compound	symmetry	system	theory	remark	result
Ca4Rh2Zn3	C2/m	(100)-oriented surface, 14.5 Å thick film	DFT (PBEsol)	-	calculated band gap 0.00 eV
Cs4CuAgAs2	C2/m	-	r2SCAN meta-GGA	-	aggregate shear-wave velocity VS 1.081 km/s; Debye temperature ΘD from the average sound velocity 109.5 K
HfNb11	Cmmm	(010) surface, 7.0 Å film	r2SCAN meta-GGA	-	nearest-neighbor distance averaged over all atoms 2.804 angstrom; extent of the slab's atomic coordinates along the surface normal 4.625 angstrom; separation of the closest pair of atoms 2.772 angstrom
C3Ta2Ti	P-3m1	neutral Ti vacancy defect (Vac_Ti), 48-atom supercell, referenced to the pure elements	HSE06 hybrid DFT	doubtful: it includes the strain energy of another functional's geometry	defect formation energy 7.79 eV
InMg2N	-	thin film exposing the (11-20) face, ~8 Å thick, indexed on the ordered crystal's axes	HSE06 hybrid DFT	doubtful	density of states within about 0.2 eV of the Fermi energy 0.189 states/eV per atom
Ca3O4Sr	Pm-3m	Na on the Sr site (Na_Sr), substituted fraction x = 1/4	HSE06 hybrid DFT	doubtful: the run may have ended in a false, metastable or unconverged electronic or spin state	calculated largest eigenvalue gap in the neighborhood of the Fermi level 4.679 eV; maximum site-projected spin moment 0.144 Bohr magnetons
Ba3Au9Sn2	C2/m	neutral Ba vacancy (18-fold site), 28-atom cell	HSE06 hybrid DFT	-	density of states within about 0.4 eV of the Fermi energy 0.325 states/eV per atom
Al4AsIn2P5	P3m1	neutral antisite As on the P sublattice (As_P) (site 4 of 5), periodic cell with 48 atoms	r2SCAN meta-GGA	-	mean radial shift ⟨Δr⟩ of the defect's first neighbours (negative if inward) 0.052 angstrom; largest displacement magnitude among host-lattice atoms 0.066 angstrom
InAl2PSb2	Cm	-	DFT (PBEsol)	-	cell volume per atom 27.8 Å^3/atom
Pt3Pd2	-	(110) film, about 8 Å thick ({100} on the underlying cubic axes), with Ni for the outermost Pd	HSE06 hybrid DFT	doubtful	work function φ 5.11 eV
Cs2Rh2NiS4	-	(110) film, about 8 Å thick (on the ordered crystal's own axes), with Te for the outermost S	DFT (PBEsol)	doubtful	spin polarization P close to the Fermi level 15.65 %
AsC2Cr4Ge	P-6m2	-	DFT (PBEsol)	doubtful	density of states within about 0.2 eV of the Fermi energy 0.859 states/eV per atom